First-principles data

| Compound | Symmetry | Functional | Result |
|---|---|---|---|
| intermetallic Ba2Mg3AlSn4 | P-4m2 | r2SCAN meta-GGA | unscreened Drude plasma energy 4.12 eV; lowest unscreened intraband plasma energy over electric-field directions 0.45 eV; lowest plasmon frequency 11.24 eV; solar absorptivity of the opaque material 46 %; VLT (10 nm film) 20 %; hyperbolic bandwidth 0.68 eV |
| nickel indium arsenide Ni3InAs | Pbcm | r2SCAN meta-GGA | unscreened Drude plasma energy 3.31 eV; lowest unscreened intraband plasma energy over electric-field directions 2.43 eV; lowest plasmon frequency 16.41 eV; −ε1/ε2 at 633 nm 0.22; solar absorptivity of the opaque material 42 %; VLT (10 nm film) 33 % |
| lutetium aluminum carbide LuAl3C3 | P6_3/mmc | HSE06 hybrid DFT | calculated minimum direct band gap 2.01 eV; calculated band gap including spin-orbit coupling 0.70 eV |
| LuSAt | Pmmn | r2SCAN+rVV10 | formation energy per atom -1.87 eV/atom |
| barium magnesium niobium oxide Ba2MgNbO6 | Fm-3m | r2SCAN meta-GGA | site-averaged O spin moment (incl. induced contributions) 0.17 μ_B |
| intermetallic Cu4Ag | P4/nmm | r2SCAN meta-GGA | per-atom electron population of the occupied Cu(3d) states 9.8; centre of gravity of the occupied Cu 3d states with respect to the Fermi energy -2.93 eV; per-atom electron population of the occupied Ag(4d) states 9.9; centre of gravity of the occupied Ag 4d states with respect to the Fermi energy -5.08 eV |
| Ni4Sb3As | P-6m2 | r2SCAN meta-GGA | ρλ product along the least favorable axis 15.4 ×10⁻¹⁶ Ω m² |
| Ag2AuV3S6 | P-62m | r2SCAN meta-GGA | per-atom electron population of the occupied S(3p) states 4.6; centre of gravity of the occupied S 3p states with respect to the Fermi energy -4.32 eV |
| YZr2N3 | I4/mmm | r2SCAN meta-GGA | interband part of Im ε(ω) at a photon energy of 3 eV 2.0; interband part of Im ε(ω) at a photon energy of 5 eV 5.4 |
| intermetallic Li2PdGa | F-43m | r2SCAN meta-GGA | colour parameter L* 93; redness (a*) -4; CIE b* 19; C*ab 19 |
| Ti3RuSe6 | R-3 | r2SCAN meta-GGA | orbital-resolved DOS at EF for Ti 3d (eV⁻¹ per Ti atom) 1.23; orbital-resolved DOS at EF for Ru 4d (eV⁻¹ per Ru atom) 0.77; orbital-resolved DOS at EF for Se 4p (eV⁻¹ per Se atom) 0.10 |
| potassium copper hafnium telluride K2Cu2HfTe4 | C2/m | HSE06 hybrid DFT | calculated band gap including spin-orbit coupling 0.00 eV |
| Sn3Sb2Se | P2_1/c | r2SCAN+rVV10 | orbital-resolved DOS at EF for Sn 5s (eV⁻¹ per Sn atom) 0.15; orbital-resolved DOS at EF for Sn 5p (eV⁻¹ per Sn atom) 0.25; orbital-resolved DOS at EF for Sb 5s (eV⁻¹ per Sb atom) 0.035; orbital-resolved DOS at EF for Sb 5p (eV⁻¹ per Sb atom) 0.50; orbital-resolved DOS at EF for Se 4p (eV⁻¹ per Se atom) 0.24 |
| intermetallic Co7Ir | Fm-3m | r2SCAN with spin–orbit coupling | m_orb(Ir) for M ∥ a 0.094 μ_B |
| copper iron bromide Cu2FeBr6 | C2/c | r2SCAN meta-GGA | site-averaged Fe spin moment (incl. induced contributions) 3.99 μ_B |
| MnC6H2O4N2·2H2O | P-1 | r2SCAN+rVV10 | electron density-of-states effective mass 2.3 m_e; electron effective density of states (Nc) at 300 K 8.5e+19 cm^-3; energy offset of the next same-spin conduction band 0.37 eV; valence band DOS mass 21 m_e; Nv at 300 K 2.5e+21 cm^-3; valence-band separation Ev1 − Ev2 within the VBM spin channel 0.12 eV |
| intermetallic Ta2Au | I4/mmm | r2SCAN meta-GGA | 450 nm reflectance 59 %; 550 nm reflectance 55 %; 633 nm reflectance 57 %; 650 nm reflectance 58 % |
| intermetallic Ca2InSn3 | Cmmm | r2SCAN meta-GGA | stiffness coefficient c11 74.3 GPa; stiffness coefficient c12 32.8 GPa; stiffness coefficient c13 31.0 GPa; stiffness coefficient c22 60.3 GPa; stiffness coefficient c23 29.8 GPa; stiffness coefficient c33 77.1 GPa |
| InPS4 | P21/c | r2SCAN+rVV10 | dNN(P–S) 2.05 Å; dNN(In–S) 2.47 Å |
| rubidium neptunium vanadium oxide RbNpV2O8 | C2/m | r2SCAN meta-GGA | hole effective mass along the b axis 20 m_e |
| cubic YOF | F-43m | r2SCAN meta-GGA | B0 156 GPa |
| cesium thallium tungsten bromide CsTl2WBr8 | P2/m | r2SCAN+U+rVV10 | orbital-resolved DOS at EF for Tl 6s (eV⁻¹ per Tl atom) 0.18; orbital-resolved DOS at EF for Tl 6p (eV⁻¹ per Tl atom) 0.006; orbital-resolved DOS at EF for W 5d (eV⁻¹ per W atom) 0.041; orbital-resolved DOS at EF for Br 4p (eV⁻¹ per Br atom) 0.10 |
| intermetallic CaIr2Al5 | Immm | r2SCAN meta-GGA | V/N 18.0 Å^3/atom |
| intermetallic Sc6In5Ga | Cmmm | r2SCAN meta-GGA | D(EF) 0.56 per eV per atom |